First-principles data

Formula	Space group	System	Method	Remark	Calculated band gap [eV]
hexagonal Hf3GeN2	P6_3/mmc	-	r²SCAN+rVV10	-	0.00
hexagonal RbNbSe2	P6_3/mmc	-	hybrid DFT (HSE06)	-	1.20
Zr5Si4	Pnma	-	DFT (r2SCAN)	-	0.00
triclinic PbGe7O16	P1	spin polarisation off	hybrid DFT (HSE06)	-	4.18
Li17Mg18Ni4	I4/mmm	-	DFT (PBEsol)	-	0.00
Hg3GeP2Se2	P-4m2	-	hybrid DFT (HSE06)	-	0.00
tetragonal Cs2CoO2	I4/mmm	-	hybrid DFT (HSE06)	-	2.86
monoclinic NaLi6Pb8Cl24	C2	-	HSEsol	-	1.50
monoclinic KTaSiO5	C2/c	-	DFT (r2SCAN)	-	4.03
Zn2(NH3)Se2	Pmn21	-	r²SCAN+rVV10	-	2.08
AgCoP2S6	C2	-	r²SCAN+rVV10	-	0.59
orthorhombic sodium triniobate	Pmmn	-	hybrid DFT (HSE06)	-	4.22
KCuMgSnS4	P31	-	hybrid DFT (HSE06)	-	2.39
rhombohedral magnesium bichromate	R-3m	-	hybrid DFT (HSE06)	-	3.62
hexagonal PrPtSn	P-62m	-	DFT (r2SCAN)	4f levels left out	0.00
orthorhombic ScNbBi2	Pmma	-	r²SCAN+rVV10	-	0.00
tetragonal Ce3Pd2O8	I4/mmm	-	hybrid DFT (HSE06)	-	1.90
tetragonal NaGaSe2	I-42d	-	DD-RSH-CAM with spin-orbit coupling	-	3.56
orthorhombic Cs2CuNbTe4	Fddd	-	r²SCAN+rVV10	-	0.95
orthorhombic LuMnB2	Pnma	-	DFT (r2SCAN)	-	0.00
rhombohedral Sc3Te4	R-3m	-	r²SCAN+rVV10	-	0.00
hexagonal Ba5Nb3O13	P6_3/m	-	DFT (r2SCAN)	-	1.90
monoclinic Rb4Sn2Te7	C2	-	r²SCAN+rVV10	-	1.31
La2CuNiO6	C2/m	-	DFT (r2SCAN)	-	0.00